Task: estimate the HISS result for O vacancy in a-InGaZnO₄ (quench rate 270 K/ps) (32 sampled sites that can trap electrons, Fermi level at the conduction band minimum) (remark: a learned potential made the glass; not checked against measurements).
Answer: fraction of sites with thermodynamically stable charge state 0 69 % and fraction of sites with thermodynamically stable charge state +2 31 %